Simulation summary

formula  space group  functional  formation energy [eV/atom]
Ba2C2At  C2/c  r2SCAN+rVV10  -0.7
RbInSnCl4  I4mm  r2SCAN+rVV10  -1.4
CsAgPuCl6  P-31c  r2SCAN+rVV10  -1.9
La3Ni3Ga  Cmcm, no. 63  r²SCAN  -0.4
Ca3Pd2Sb3  Cmcm  r²SCAN  -1.0
Cs6ZnFeO5  Cm, no. 8  r2SCAN+U+rVV10  -1.5
V3Ge5  Pnna, no. 52  r²SCAN  -0.1
Ca2LaCu2  P4/mbm, no. 127  r²SCAN  -0.1
NiPd3As2  Ibam, no. 72  r²SCAN  -0.3
MnMo2F12  P-1, no. 2  r2SCAN+U+rVV10  -2.7
Sc2HfN3  P-3m1, no. 164  r²SCAN  -2.1
C12H18N4O2  C2/c  r2SCAN+rVV10  -0.2